Computed values

formula & symmetry & case & method & remark & result \\
\hline
rutile-phase TiO$_{2}$ containing 2 Y in place of Ti and 1 vacant O site per 8 formula units & - & lowest-energy site configuration examined, film of (110) orientation biaxially strained to -2%, P1 space group, axes as in ideal rutile with b ≥ a & DFT (LDA) & not checked against measurements; for one orientation of the dopants; undoped rutile TiO2 comes out much too soft; includes local shifts around the defects & mean Ti polar displacement along the a axis 0.085 angstrom; average polar displacement of Ti along b 0.077 angstrom; polar displacement parallel to c averaged over titanium sites 0.006 angstrom \\
Cd-substituted polar orthorhombic ZrO$_{2}$ with Cd on 6.25% of cation sites and 3.12% of the O sites vacant to compensate it & - & 0 GPa, Zr$_{30}$Cd$_{2}$O$_{62}$ quasirandom supercell, single configuration & DFT-HSE06 & - & average low-frequency dielectric constant at constant strain 24.4; low-frequency dielectric constant along [100], the long axis, at constant strain 21.1; static dielectric constant along b at fixed strain 25.3; static dielectric tensor component ε$_{33}$ at fixed strain, with 3 along the polar axis c 26.6 \\
H$_{2}$O$_{2}$ on Ir(111) precovered with 0.25 ML O in fcc sites, (2×2) cell & - & molecular adsorption, coverage 0.98 nm⁻² & rev-vdW-DF2 & not checked against measurements; at best metastable, as a reacted form is lower in r2SCAN+rVV10 & energy of adsorption, negative when adsorption is favorable -0.81 eV \\
splitting of an adsorbed Si$_{2}$H$_{6}$ molecule into 2 SiH$_{3}$ adspecies on Co/Si-terminated CoSi(100) & - & - & harmonic transition-state theory on optB88-vdW//rev-vdW-DF2 & the same calculation in rev-vdW-DF2 missed its lab check on barriers; it probably has a faster way to split & log10(k$_{f}$/s⁻¹) at 200 °C 7.0; log10(k$_{f}$/s⁻¹) at 300 °C 7.9; log10(k$_{f}$/s⁻¹) at 400 °C 8.5; lg(k$_{rev}$/s⁻¹) at 300 °C, site-normalised, unit coverages 7.4; log₁₀ of the surface reaction probability per collision from the gas phase at 300 °C 0.0 \\
Ag & Fm-3m & adsorbed atomic Cl on the (111) surface, unreconstructed, with the A step (close-packed, with a square microfacet), on the vicinal (557) surface with terraces 14.1 Å wide, one Cl per 8.6 Å of step, with Cl at the step, in an hcp hollow, bonded to 2 Ag of the step's edge and 1 Ag of the terrace & r²SCAN+rVV10 on rescaled PBEsol geometries & not checked against measurements & E − E(most stable terrace site) -0.14 eV \\
clean Cu(111) & - & inhibitor layer of (dimethylamino)trimethylsilane (bound by SiMe3(NMe2) → SiC5H14N* + ½ H2), lateral cell area: 1.48 nm² & optB88-vdW//r²SCAN+rVV10 & r2SCAN+rVV10 missed its lab check on layers' densities and losses; the full layer is unfavourable at 200 °C and 100 Pa; the full layer's count is a toss-up; this layer may not form & saturated surface coverage, with filling stopped when sites run out or the energy gain per further molecule is more than 0.5 eV below that of the first 2.7 molecules per nm² \\
HfCp(NMe2)3 adsorbed on Si(100)-(2×1), with one Cl on each dimer atom & - & molecular adsorption, coverage 0.85 nm⁻² & RPBE-D3//r²SCAN+rVV10 & not checked against measurements; the gap nearly closes, so it's sensitive to the cell and method & energy of adsorption, negative when adsorption is favorable -0.57 eV \\
gaseous Ni(CO)3(PH3)⁻ & - & doublet, in loosely held pieces, anion of: tricarbonyl(phosphine)nickel & ωB97X-D3(BJ) & - & smallest Ni–C separation 1.767 angstrom; nickel–phosphorus distance 3.439 angstrom \\
N on O's site in amorphous In-Ga-Zn oxide (In:Ga:Zn = 1:1:2) & - & at an O site originally bonded to Ga at 1.86 Å, Ga at 1.88 Å, Zn at 1.99 Å & DFT-HSE06 & a learned potential made the glass; not checked against measurements, and a related check on crystals missed; a single hole may be bound too weakly; one site in one model; includes a lasting rearrangement of the glass & effective Hubbard correlation energy U of the defect 0.80 eV \\
gaseous GaHCl & - & name: chlorohydridogallium & ωB97X-D3(BJ) & - & gallium–hydrogen distance 1.595 angstrom; gallium–chlorine distance 2.162 angstrom; θ_Cl-Ga-H 116 deg \\
a-Si$_{3}$N$_{4}$ with an areal density of 4.3 per nm² for NH$_{2}$ and 4.3 per nm² for NH & - & reaction [C5HF6O2]* + MoO2Cl2 → Cl* + [C5HF6O2]MoO2Cl at a full inhibitor layer of hexafluoroacetylacetone (enol) (bound by Hhfac + NH2* → C5HO2F6* + NH3; 1.7 per nm²), less one molecule per cell,, lateral cell area: 1.16 nm² & rev-vdW-DF2//r²SCAN+rVV10 & not checked against measurements; its edge-sharing tetrahedra may be unusually reactive; one patch of a glass that a learned potential made; the slab has a lower form & transition-state energy relative to the separated reactants 1.30 eV; E$_{TS}$ − E$_{IS}$, with the adsorbed state as initial state (IS) 2.28 eV; ΔE$_{rxn}$ (separated reactants → adsorbed products) -0.18 eV; reaction energy to the fully separated products, referenced to the separated reactants 0.46 eV \\
AlP & F-43m & Te on P's site at the intrinsic stacking fault on (111), q = +1 & r²SCAN (VASP) & not checked against measurements; uncertain by about 0.005 eV from the potential step across the fault & dopant segregation energy at the site closest to the fault plane, taken from the side of the polar fault with the lower dopant energy, negative values meaning segregation is favored 0.030 eV; minimum segregation energy over sites near the planar fault, for the side of the polar fault on which the defect has the lower energy, negative if bound to the fault -0.012 eV \\
tetragonal (P42/nmc) HfO$_{2}$ doped with V on 12.5% of the cation sites and charge-compensating vacancies on 3.12% of the cation sites & - & 0 GPa, Hf$_{27}$V$_{4}$O$_{64}$ quasirandom supercell, single configuration & DFT (LDA) & the same calculation in r2SCAN+rVV10 missed its lab check; the tetragonal cell is distorted, and is tetragonal only on average & ΔE vs. Pca2_1 -14.5 meV per formula unit \\
amorphous SiO$_{2}$ with 1.4 free OH groups per nm² & - & recoil ejection of O from the surface, O atom 0.64 Å below the topmost atom, with 2 O-Si bonds to the surface, recoil along the outward surface normal, 1.45 nm² cell, 0 K & DFT-r2SCAN & not checked against measurements; a learned potential made the glass & neutral O removal energy at frozen geometry 9.28 eV \\
diamond-structure Ge (Fd-3m) in which Sb replaces 1.56% of the atoms (N_Sb = 6.8×10²⁰ cm⁻³) & - & neutral dopants on a regular lattice, r2SCAN cell of the dopant-free crystal, SOC off, L valley used for the CBM & HSE06 on r²SCAN geometries & this method missed its lab check; the sampled k-points may miss some valleys & increase in the optical gap ΔE$_{g}$,opt (undoped host, equal electron density in jellium) 0.438 eV; conductivity effective mass of the undoped host with an equal electron concentration in jellium 0.166 m_0; unscreened plasma frequency of the undoped host with the same number of electrons in a jellium background 2.38 eV \\
H-passivated 4H-SiC(0001) surface with bilayer steps & - & reaction SiCl2(g) + H* → SiHCl2* (insertion in a surface bond) at a surface C atom at a step's edge, 2.62 nm² slab cell & HSE06-D3(BJ)//r²SCAN+rVV10 & not checked against measurements & adsorption energy prior to reaction, negative for binding -0.64 eV; reaction energy relative to the separated reactants -1.53 eV \\
a-InGaZnO$_{4}$ (low density, 5.24 g/cc) & - & Zn atom (neighbours O at 1.87, 1.95 and 1.96 Å; nearest metal Ga at 3.10 Å), undefected host, quenched structure no. 3 & r²SCAN ΔSCF & not checked against measurements; a learned potential made the glass & Zn 2p core-level shift (CLS) from the mean Zn binding energy in the pristine film 0.82 eV \\
polar orthorhombic (Pca21) Hf0.5Zr0.5O2 with Sc on 6.25% of the cation sites and compensating vacancies on 1.56% of the O sites & - & clamped to the polar phase's (111) plane at 0% biaxial strain, in its own lowest orientation, one quasi-random Hf15Zr15Sc2O63 cell & r²SCAN+rVV10 & - & volume per cation 33.52 Å3; in-plane film stress, averaged over the two in-plane directions (tensile > 0) 0.2 GPa \\
freestanding (011)-oriented monoclinic ZrO$_{2}$ (P21/c) thin film with a thickness of 8 cation layers & - & each face losing 1 O per 38 Å² and gaining 2 Cl for every O lost & r²SCAN+rVV10 & not checked against measurements & ECN of cation layer 1 from each surface, averaged over the two sides 5.7; ECN of cation layer 2 from each surface, averaged over the two sides 6.4; ECN of cation layer 3 from each surface, averaged over the two sides 6.7; ECN of cation layer 4 from each surface, averaged over the two sides 6.7 \\
Ir single atom + V_Se(top) in free-standing 1T-PtSe$_{2}$ monolayer & - & - & r²SCAN+rVV10 & this method missed its lab check & binding energy at the most stable site, relative to the free atom (positive = bound) 5.72 eV; energy relative to bulk Ir at its deepest site 1.87 eV; most favourable site energy, adatom on the perfect sheet taken as zero -1.89 eV \\
In-Ga-Zn oxide (amorphous, 1:1:4 metal atomic ratio) & - & In atom (neighbours O at 2.16, 2.17, 2.20, 2.20, 2.21 and 2.35 Å; nearest metal Ga at 3.01 Å; 4.17 Å from the defect) at an O vacancy (charge +1; the missing O was bonded to 1 In and 3 Zn; nearest metals Zn at 1.7 Å, Zn at 1.9 Å, In at 2.1 Å, Zn at 2.5 Å and Ga at 3.6 Å) & LAK on r²SCAN geometries & a learned potential made the glass; it may ionize in a larger cell; this form is never the stable one in HSE06 & integrated s spin density within the atom's PAW sphere 0.001 electrons; p-orbital spin population in the atom's PAW sphere 0.000 electrons; net spin of d character in the atom's projector augmented-wave sphere 0.000 electrons \\
one Ru atom on free-standing monolayer h-BN with a single B vacancy, at 2% biaxial tension & - & where it lands & r²SCAN+rVV10 & - & Ru Bader charge 1.05 e; atomic moment of ruthenium by Hirshfeld analysis 0.84 μ_B; total spin moment M$_{tot}$ 1 μ_B; shortest Ru–N interatomic distance 1.90 angstrom \\
amorphous HfO$_{2}$ at zero adsorbate coverage & - & etch step CH2F2(g) → CH2F (on 1 Hf and 1 O) + F (on 1 Hf) (CH2F2 breaking its C-F bond), lateral cell area of 1.19 nm² & r²SCAN+rVV10 & not checked against measurements; one patch of a glass that a learned potential made & forward activation barrier starting from the adsorbed reactant 0.67 eV; transition-state energy relative to the separated reactants -0.30 eV; energy barrier for the back reaction 2.76 eV \\
reaction Ti(CH3)Cl3(g) + 3 Al(CH3)3(g) → Al3Ti(s) + 7/2 C2H6(g) + 3 CH3Cl(g) & - & - & RPBE//rev-vdW-DF2 & this method missed its lab check, putting depositions too far uphill & electronic energy change of the reaction, ΔE 0.64 eV; reaction free energy at 200 °C with each gas at 1 bar 0.64 eV; reaction free energy at 300 °C with each gas at 1 bar 0.57 eV; reaction free energy at 400 °C with each gas at 1 bar 0.52 eV \\